Computed values

the aqueous cleavage of the Si-N bond of Si(NHSiH3)F2-NHSiH3 (a cluster model of silicon nitride) by HF2⁻, 3 further explicit waters, etchant at 1 mol/L, associative path by ωB97M-V/C-PCM//B3LYP-D4 (remark: this method missed its lab check) → Gibbs free energy of the third intermediate (adduct) relative to the separated reactants at 25 °C -27.5 kJ/mol, ΔG(INT4) vs. separated reactants (adduct, 25 °C) -28.5 kJ/mol, Gibbs free energy change at 25 °C on going from the separated reactants to transition state 4 (breaking of the Si-N bond) -15.8 kJ/mol, relative free energy of the product complex (PC) at 25 °C, with the sum of the isolated reactants set to zero -67.6 kJ/mol
H3O⁺-mediated Si–O bond hydrolysis in Si(OH)F2–OSi(OH)3 (SiO2 cluster model) in aqueous solution, 3 additional explicit water molecules, 1 M etchant, associative mechanism by ωB97M-V/SMD//B3LYP-D4 (remark: this method missed its lab check; probably too high, as the hydronium must stay beside the bond) → Gibbs free energy of the third intermediate (adduct) relative to the separated reactants at 25 °C 62.1 kJ/mol, Gibbs free energy change at 25 °C on going from the separated reactants to transition state 4 (breaking of the Si-O bond) 69.2 kJ/mol, relative free energy of the product complex (PC) at 25 °C, with the sum of the isolated reactants set to zero 45.8 kJ/mol
attack of HF(aq) that breaks the Si–N bond of SiF3-N(SiH3)2 (a cluster representing silicon nitride), 3 additional explicit water molecules, 1 M etchant, associative mechanism by DLPNO-CCSD(T)/CBS//B3LYP-D4 plus ωB97M-V/SMD solvation (remark: this method missed its lab check) → Gibbs free energy of the third intermediate (adduct) relative to the separated reactants at 25 °C -21.8 kJ/mol, Gibbs free energy change at 25 °C on going from the separated reactants to transition state 4 (breaking of the Si-N bond) -10.3 kJ/mol, relative free energy of the product complex (PC) at 25 °C, with the sum of the isolated reactants set to zero -35.3 kJ/mol
yttrium–oxygen bond rupture by H2O2 in water, with the oxygen–oxygen bond preserved, for the Y(OH)2(H2O)–OSi(OH)3 cluster representing yttrium silicate, pathway with the entering group first bound to the metal, at 1 M etchant with 3 more explicit waters by ωB97M-V/C-PCM//B3LYP-D4 (remark: this method missed its lab check; includes the metal's uptake of water; the metal may hold too few waters; forms with a further bridge, which can be much lower, were left out) → Gibbs free energy of the third intermediate (bond intact, new non-water ligand on the metal) relative to the separated reactants at 25 °C -72.0 kJ/mol, Gibbs free energy change at 25 °C on going from the separated reactants to transition state 4 (breaking of the Y-O bond) -45.0 kJ/mol, relative free energy of the product complex (PC) at 25 °C, with the sum of the isolated reactants set to zero -51.1 kJ/mol
aqueous cleavage of the Si-O bond of SiF3-OSi(CH3)3 (a cluster model of a silylated oxide or low-k film) by HF with H3O⁺, 1 M pre-complexed etchant, +3 explicit H2O, associative route by r²SCAN-D4/SMD//B3LYP-D4 (remark: this method missed its lab check) → Gibbs free energy of the third intermediate (adduct) relative to the separated reactants at 25 °C 20.4 kJ/mol, Gibbs free energy change at 25 °C on going from the separated reactants to transition state 4 (breaking of the Si-O bond) 44.4 kJ/mol, relative free energy of the product complex (PC) at 25 °C, with the sum of the isolated reactants set to zero 28.7 kJ/mol
aqueous cleavage of the Si-O bond of Si-OH at a corner of the cage Si4O6, whose other corners bear H (a cluster model of SiO2) by HF, 3 additional explicit water molecules, 1 M etchant, associative mechanism by PBE0-D3(BJ)/SMD//B3LYP-D4 (remark: this method missed its lab check) → Gibbs free energy of the third intermediate (adduct) relative to the separated reactants at 25 °C 23.7 kJ/mol, G_rel of TS4 (Si-O scission, H transfer, T = 25 °C, isolated reactants as zero) 36.6 kJ/mol
the aqueous cleavage of the Ge-O bond of Ge(OH)F2-OGe(OH)3 (a cluster model of GeO2) by H3PO4, 3 further explicit waters, etchant at 1 mol/L, associative path by ωB97M-V/C-PCM//B3LYP-D4 (remark: this method missed its lab check) → Gibbs free energy of the third intermediate (adduct) relative to the separated reactants at 25 °C -10.3 kJ/mol, ΔG(INT4) vs. separated reactants (adduct, 25 °C) 8.8 kJ/mol, ΔG of TS5 (Ge–O cleavage) vs. separated reactants at 25 °C 10.4 kJ/mol, relative free energy of the product complex (PC) at 25 °C, with the sum of the isolated reactants set to zero 9.7 kJ/mol
the aqueous cleavage of the Si-N bond of Si(NH2)2F-NHSiH3 (a cluster model of silicon nitride) by F⁻, 4 further explicit waters, etchant at 1 mol/L, associative path by ωB97M-V/SMD//B3LYP-D4 (remark: this method missed its lab check) → Gibbs free energy of the third intermediate (adduct) relative to the separated reactants at 25 °C 22.6 kJ/mol, ΔG(INT4) vs. separated reactants (adduct, 25 °C) 40.4 kJ/mol, ΔG of TS5 (Si–N cleavage) vs. separated reactants at 25 °C 51.7 kJ/mol, relative free energy of the product complex (PC) at 25 °C, with the sum of the isolated reactants set to zero -22.9 kJ/mol
the aqueous cleavage of the Si-N bond of Si(NH2)2(OH)-N(SiH3)2 (a cluster model of silicon nitride) by HF with H3O⁺, 3 further explicit waters, etchant at 1 mol/L, its parts already together, associative path by PBE0-D3(BJ)/SMD//B3LYP-D4 (remark: this method missed its lab check) → Gibbs free energy of the third intermediate (adduct) relative to the separated reactants at 25 °C -90.5 kJ/mol, ΔG(INT4) vs. separated reactants (adduct, 25 °C) -83.4 kJ/mol, free energy of TS5 (2 H transfers) relative to isolated reactants at 25 °C -54.6 kJ/mol, Gibbs energy change from the separated reactants to the fifth intermediate (adduct) at 25 °C -92.7 kJ/mol, Gibbs energy ΔG of transition state 6 (silicon–nitrogen bond cleavage) at 25 °C referenced to the reactants at infinite separation -75.8 kJ/mol, relative free energy of the product complex (PC) at 25 °C, with the sum of the isolated reactants set to zero -132.7 kJ/mol
the aqueous cleavage of the Si-O bond of Si(OSiH3)2(NH2)-OSiH3 (a cluster model of silicon oxynitride) by HF, 3 further explicit waters, etchant at 1 mol/L, associative path by ωB97M-V/C-PCM//B3LYP-D4 (remark: this method missed its lab check) → Gibbs free energy of the third intermediate (adduct) relative to the separated reactants at 25 °C 5.6 kJ/mol, ΔG(INT4) vs. separated reactants (adduct, 25 °C) 6.2 kJ/mol, relative free energy of the product complex (PC) at 25 °C, with the sum of the isolated reactants set to zero -23.6 kJ/mol
Si-N bond breaking by HF(aq) in SiCN modeled as a Si(CH3)(NH2)2-NHSiH3 cluster, 3 additional explicit water molecules, 1 M etchant, associative mechanism by LC-ωPBE-D3(BJ)/SMD//B3LYP-D4 (remark: this method missed its lab check) → Gibbs free energy of the third intermediate (adduct) relative to the separated reactants at 25 °C -51.6 kJ/mol, free energy of the fourth transition state (forming the Si–F bond) with respect to the isolated reactants at 25 °C -10.2 kJ/mol, ΔG(INT4) vs. separated reactants (adduct, 25 °C) -42.6 kJ/mol, Gibbs energy change from the separated reactants to the fifth intermediate (adduct) at 25 °C -2.6 kJ/mol, Gibbs energy of the sixth transition state relative to the separated reactants (H transfer, 25 °C) -1.6 kJ/mol, Gibbs free energy of intermediate 6 (adduct) relative to the separated reactants at 25 °C -9.6 kJ/mol
Si-O bond breaking in silicon oxynitride (modeled by the cluster Si(NHSiH3)(OSiH3)(OH)-OSiH3) by H2O with assistance from H3PO4 in aqueous solution, 3 additional explicit water molecules, 1 M etchant, associative mechanism by r²SCAN-D4/SMD//B3LYP-D4 (remark: this method missed its lab check) → Gibbs free energy of the third intermediate (adduct) relative to the separated reactants at 25 °C 75.6 kJ/mol, Gibbs free energy change at 25 °C on going from the separated reactants to transition state 4 (breaking of the Si-O bond) 77.1 kJ/mol, relative free energy of the product complex (PC) at 25 °C, with the sum of the isolated reactants set to zero 29.3 kJ/mol
Si–N bond cleavage by H2O, aided by H2PO4⁻(aq), in the Si(NH2)3-NHSiH3 cluster model of silicon nitride, 3 additional explicit water molecules, 1 M etchant, associative mechanism by ωB97M-V/C-PCM//B3LYP-D4 (remark: this method missed its lab check) → Gibbs free energy of the third intermediate (adduct) relative to the separated reactants at 25 °C 6.1 kJ/mol, Gibbs free energy change at 25 °C on going from the separated reactants to transition state 4 (breaking of the Si-N bond) 13.5 kJ/mol, relative free energy of the product complex (PC) at 25 °C, with the sum of the isolated reactants set to zero -1.2 kJ/mol
the aqueous cleavage of the Si-N bond of Si(NH2)F2-NH2 (a cluster model of silicon nitride) by water (helped by H3PO4), 3 further explicit waters, etchant at 1 mol/L, associative path by r²SCAN-D4/SMD//B3LYP-D4 (remark: this method missed its lab check) → Gibbs free energy of the third intermediate (adduct) relative to the separated reactants at 25 °C -88.5 kJ/mol, ΔG(INT4) vs. separated reactants (adduct, 25 °C) -97.8 kJ/mol, ΔG of TS5 (Si–O cleavage) vs. separated reactants at 25 °C -43.8 kJ/mol, Gibbs energy change from the separated reactants to the fifth intermediate (adduct) at 25 °C -63.9 kJ/mol, Gibbs energy of the sixth transition state relative to the separated reactants (Si-O forms and H transfer, 25 °C) -44.3 kJ/mol, Gibbs free energy of intermediate 6 (adduct) relative to the separated reactants at 25 °C -93.0 kJ/mol
Si–N bond cleavage by aqueous H2F3⁻ in the silicon nitride cluster model Si(NH2)2(OH)-NHSiH3, 3 additional explicit water molecules, 1 M etchant, associative mechanism by ωB97M-V/SMD//B3LYP-D4 (remark: this method missed its lab check) → Gibbs free energy of the third intermediate (adduct) relative to the separated reactants at 25 °C -80.7 kJ/mol, ΔG(INT4) vs. separated reactants (adduct, 25 °C) -36.7 kJ/mol, G_rel (TS5, H transfer, 25 °C, zero at separated reactants) -35.2 kJ/mol, Gibbs energy change from the separated reactants to the fifth intermediate (adduct) at 25 °C -44.5 kJ/mol, Gibbs energy ΔG of transition state 6 (silicon–nitrogen bond cleavage) at 25 °C referenced to the reactants at infinite separation -38.5 kJ/mol, relative free energy of the product complex (PC) at 25 °C, with the sum of the isolated reactants set to zero -75.3 kJ/mol
aqueous cleavage of the Si-O bond of SiF3-OSi(CH3)3 (a cluster model of a silylated oxide or low-k film) by water, associative reaction in pure water with 3 more waters included explicitly by ωB97M-V/SMD//B3LYP-D4 (remark: this method missed its lab check) → Gibbs free energy of the third intermediate (adduct) relative to the separated reactants at 25 °C 27.5 kJ/mol, Gibbs free energy change at 25 °C on going from the separated reactants to transition state 4 (breaking of the Si-O bond) 41.6 kJ/mol, relative free energy of the product complex (PC) at 25 °C, with the sum of the isolated reactants set to zero 31.0 kJ/mol
Si–O bond cleavage in SiF3-OSi(OH)3 (a cluster model of SiO2) by HF together with H3O⁺ in aqueous solution, 1 M pre-complexed etchant, +3 explicit H2O, associative route by DLPNO-CCSD(T)/CBS//B3LYP-D4 plus ωB97M-V/SMD solvation (remark: this method missed its lab check) → Gibbs free energy of the third intermediate (adduct) relative to the separated reactants at 25 °C 29.8 kJ/mol, Gibbs free energy change at 25 °C on going from the separated reactants to transition state 4 (breaking of the Si-O bond) 43.6 kJ/mol, relative free energy of the product complex (PC) at 25 °C, with the sum of the isolated reactants set to zero 34.1 kJ/mol
H2SO4-aided aqueous reaction of water with the SiO2 model cluster Si(OH)2F-OSi(OH)3 that breaks the Si–O bond, 1 M pre-complexed etchant, +3 explicit H2O, associative route by ωB97M-V/SMD//B3LYP-D4 (remark: this method missed its lab check) → Gibbs free energy of the third intermediate (adduct) relative to the separated reactants at 25 °C 54.6 kJ/mol, Gibbs free energy change at 25 °C on going from the separated reactants to transition state 4 (breaking of the Si-O bond) 56.6 kJ/mol, relative free energy of the product complex (PC) at 25 °C, with the sum of the isolated reactants set to zero 31.5 kJ/mol
aqueous cleavage of the Si-N bond of Si(NH2)3-N(SiH3)2 (a cluster model of silicon nitride) by acetic acid, 3 additional explicit water molecules, 1 M etchant, associative mechanism by ωB97M-V/SMD//B3LYP-D4 (remark: this method missed its lab check) → Gibbs free energy of the third intermediate (adduct) relative to the separated reactants at 25 °C -15.4 kJ/mol, Gibbs free energy change at 25 °C on going from the separated reactants to transition state 4 (breaking of the Si-N bond) 61.0 kJ/mol, relative free energy of the product complex (PC) at 25 °C, with the sum of the isolated reactants set to zero -40.8 kJ/mol
aqueous cleavage of the Si-O bond of SiF2-O in the ring SiF2O(SiH2O)3 (a cluster model of SiO2) by acid hydrolysis with H3O⁺, 3 additional explicit water molecules, 1 M etchant, associative mechanism by LC-ωPBE-D3(BJ)/SMD//B3LYP-D4 (remark: this method missed its lab check; probably too high, as the hydronium must stay beside the bond) → Gibbs free energy of the third intermediate (adduct) relative to the separated reactants at 25 °C 74.4 kJ/mol, relative free energy of the product complex (PC) at 25 °C, with the sum of the isolated reactants set to zero 55.3 kJ/mol
the aqueous cleavage of the Si-N bond of Si(OH)3-NH2 (a cluster model of silicon nitride) by NH2O⁻, 3 further explicit waters, etchant at 1 mol/L, associative path by ωB97M-V/C-PCM//B3LYP-D4 (remark: this method missed its lab check) → Gibbs free energy of the third intermediate (adduct) relative to the separated reactants at 25 °C -12.1 kJ/mol, Gibbs free energy change at 25 °C on going from the separated reactants to transition state 4 (breaking of the Si-N bond) -11.7 kJ/mol, relative free energy of the product complex (PC) at 25 °C, with the sum of the isolated reactants set to zero -56.6 kJ/mol
the aqueous cleavage of the Si-Si bond of Si(OH)3-SiH3 (a cluster model of silicon) by water, 2 further explicit waters, in pure water, associative path by ωB97M-V/C-PCM//B3LYP-D4 (remark: this method missed its lab check; a structure keeps a stray imaginary mode) → ΔG(isolated reactants → IM3) at 25 °C (bond broken and new group on the center in IM3) 93.1 kJ/mol
H3PO4-aided aqueous reaction of water with the SiO2 model cluster Si(OH)2F-OSiH3 that breaks the Si–O bond, 3 additional explicit water molecules, 1 M etchant, associative mechanism by ωB97M-V/C-PCM//B3LYP-D4 (remark: this method missed its lab check; a structure keeps a stray imaginary mode) → Gibbs free energy of the third intermediate (adduct) relative to the separated reactants at 25 °C 43.0 kJ/mol
aqueous-phase silicon–nitrogen bond cleavage by HF with participation of H3O⁺ in hydrogen-rich nitride or polysilazane modeled as the SiH(NH2)2–NHSiH3 cluster, 1 M pre-complexed etchant, +3 explicit H2O, associative route by LC-ωPBE-D3(BJ)/SMD//B3LYP-D4 (remark: this method missed its lab check) → Gibbs free energy of the third intermediate (adduct) relative to the separated reactants at 25 °C -143.6 kJ/mol, Gibbs free energy change at 25 °C on going from the separated reactants to transition state 4 (breaking of the Si-N bond) -117.5 kJ/mol, relative free energy of the product complex (PC) at 25 °C, with the sum of the isolated reactants set to zero -142.5 kJ/mol
ethylenediamine-mediated aqueous Si–N bond hydrolysis in the Si(NH2)2F-NHSiH3 cluster model of SiN_x, 3 additional explicit water molecules, 1 M etchant, associative mechanism by PBE0-D3(BJ)/SMD//B3LYP-D4 (remark: this method missed its lab check) → Gibbs free energy of the third intermediate (adduct) relative to the separated reactants at 25 °C 12.5 kJ/mol, relative free energy of the product complex (PC) at 25 °C, with the sum of the isolated reactants set to zero -37.1 kJ/mol
attack by the O atom of aqueous NH2OH on SiO2 (modeled by the Si(OSiH3)F2-OSiH3 cluster) with rupture of the Si–O bond, 3 additional explicit water molecules, 1 M etchant, associative mechanism by PBE0-D3(BJ)/SMD//B3LYP-D4 (remark: this method missed its lab check) → Gibbs free energy of the third intermediate (adduct) relative to the separated reactants at 25 °C 51.0 kJ/mol, ΔG(INT4) vs. separated reactants (adduct, 25 °C) 48.8 kJ/mol, Gibbs free energy change at 25 °C on going from the separated reactants to transition state 4 (breaking of the Si-O bond) 51.9 kJ/mol, relative free energy of the product complex (PC) at 25 °C, with the sum of the isolated reactants set to zero 18.7 kJ/mol
the aqueous cleavage of the Si-O bond of SiF3-OB(OH)3⁻ (a cluster model of borosilicate glass) by water (helped by H3PO4), 3 further explicit waters, etchant at 1 mol/L, associative path by PBE0-D3(BJ)/SMD//B3LYP-D4 (remark: this method missed its lab check) → Gibbs free energy of the third intermediate (adduct) relative to the separated reactants at 25 °C -3.2 kJ/mol, free energy of the fourth transition state (forming the Si–O bond) with respect to the isolated reactants at 25 °C 25.7 kJ/mol, ΔG(INT4) vs. separated reactants (adduct, 25 °C) 2.7 kJ/mol, ΔG of TS5 (Si–O cleavage) vs. separated reactants at 25 °C 20.5 kJ/mol, relative free energy of the product complex (PC) at 25 °C, with the sum of the isolated reactants set to zero -10.4 kJ/mol
H3O⁺-mediated Si–N bond hydrolysis in Si(NH2)3–N(CH3)SiH3 (SiCN cluster model) in aqueous solution, 3 additional explicit water molecules, 1 M etchant, associative mechanism by r²SCAN-D4/SMD//B3LYP-D4 (remark: this method missed its lab check) → Gibbs free energy of the third intermediate (adduct) relative to the separated reactants at 25 °C -82.6 kJ/mol, Gibbs energy of the fourth transition state relative to the separated reactants (Si-O forms and 2 H transfers, 25 °C) -21.9 kJ/mol, ΔG(INT4) vs. separated reactants (adduct, 25 °C) -92.9 kJ/mol, Gibbs energy change from the separated reactants to the fifth intermediate (adduct) at 25 °C -67.9 kJ/mol, Gibbs energy of the sixth transition state relative to the separated reactants (H transfer, 25 °C) -68.1 kJ/mol, Gibbs free energy of intermediate 6 (adduct) relative to the separated reactants at 25 °C -69.9 kJ/mol
the aqueous cleavage of the Si-H bond of Si(NH2)3-H (a cluster model of hydrogen-rich nitride or polysilazane) by water, 3 further explicit waters, in pure water, associative path by r²SCAN-D4/SMD//B3LYP-D4 (remark: this method missed its lab check) → ΔG(isolated reactants → IM3) at 25 °C (bond broken and new group on the center in IM3) -25.8 kJ/mol, ΔG(isolated reactants → H-transfer TS4) at 25 °C -25.2 kJ/mol, relative free energy of the product complex (PC) at 25 °C, with the sum of the isolated reactants set to zero -115.3 kJ/mol
aqueous cleavage of the Hf-O bond of Hf(OH)3-OZr(OH)3 (a cluster model of doped or mixed HfO2) by H2O2 (keeping its O-O bond), pathway with the entering group first bound to the metal, at 1 M etchant with 3 more explicit waters by r²SCAN-D4/SMD//B3LYP-D4 (remark: this method missed its lab check; includes the metal's uptake of water; the metal may hold too few waters; forms with a further bridge, which can be much lower, were left out) → Gibbs free energy of the third intermediate (bond intact, new non-water ligand on the metal) relative to the separated reactants at 25 °C -96.2 kJ/mol, G(TS4) − G(separated reactants) at 25 °C (TS4 involving 2 H transfers) -58.6 kJ/mol, Gibbs energy of the fourth intermediate relative to the separated reactants (with the bond whole and a new group other than water on the metal, 25 °C) -51.3 kJ/mol, ΔG of TS5 (Hf–O cleavage) vs. separated reactants at 25 °C -43.1 kJ/mol, relative free energy of the product complex (PC) at 25 °C, with the sum of the isolated reactants set to zero -65.9 kJ/mol
Si–N bond-breaking reaction of Si(NHSiH3)2F-NHSiH3 (a cluster representing silicon nitride) with HF and HCl in water, 1 M pre-complexed etchant, +3 explicit H2O, associative route by LC-ωPBE-D3(BJ)/SMD//B3LYP-D4 (remark: this method missed its lab check) → Gibbs free energy of the third intermediate (adduct) relative to the separated reactants at 25 °C -48.5 kJ/mol, ΔG(INT4) vs. separated reactants (adduct, 25 °C) -35.0 kJ/mol, free energy of TS5 (2 H transfers) relative to isolated reactants at 25 °C -16.6 kJ/mol, Gibbs energy change from the separated reactants to the fifth intermediate (adduct) at 25 °C -75.8 kJ/mol, Gibbs energy ΔG of transition state 6 (silicon–nitrogen bond cleavage) at 25 °C referenced to the reactants at infinite separation -26.2 kJ/mol, relative free energy of the product complex (PC) at 25 °C, with the sum of the isolated reactants set to zero -72.2 kJ/mol
the aqueous cleavage of the Ge-O bond of GeCl(OH)2-OGeH3 (a cluster model of GeO2) by F⁻, 3 further explicit waters, etchant at 1 mol/L, associative path by ωB97M-V/SMD//B3LYP-D4 (remark: this method missed its lab check) → Gibbs free energy of the third intermediate (adduct) relative to the separated reactants at 25 °C 15.5 kJ/mol, Gibbs free energy change at 25 °C on going from the separated reactants to transition state 4 (breaking of the Ge-O bond) 27.0 kJ/mol, relative free energy of the product complex (PC) at 25 °C, with the sum of the isolated reactants set to zero -7.3 kJ/mol